Simulation summary

DFT-HSE06 gives O substituting for N in Y9In3N2 in P-3m1 (1 in 4) a substitutional energy of -1.9 eV.